Si₄O₅N₂ glass, one Ar atom, static geometry at the minimum-energy site of one simulation cell, centre 3.21 Å from the closest atom of the guest-free glass, closest contact Ar···O = 3.22 Å
functional: r2SCAN+rVV10
remark: a learned potential made the glass
ω_harm of the guest (highest mode, fixed host): 100 cm⁻¹
2nd highest harmonic frequency of the guest (host atoms fixed): 50 cm⁻¹
3rd highest harmonic vibrational wavenumber of the guest in the rigid glass: 40 cm⁻¹

Si₃₀C₁₀O₅₅H₃₀ supercell representing OSG (SiCOH) with 1 terminal methyl per 3 Si, one HCl molecule, static geometry at the minimum-energy site of one simulation cell, centre 2.44 Å from the closest atom of the guest-free glass, closest contact H···O = 1.92 Å
functional: r2SCAN+rVV10
remark: the glass is a bond-switching model
ω_harm of the guest (highest mode, fixed host): 2670 cm⁻¹
2nd highest harmonic frequency of the guest (host atoms fixed): 510 cm⁻¹
3rd highest harmonic vibrational wavenumber of the guest in the rigid glass: 390 cm⁻¹
4th largest harmonic wavenumber of the guest species with the host immobilized: 90 cm⁻¹
5th largest harmonic wavenumber of the guest species with the host immobilized: 80 cm⁻¹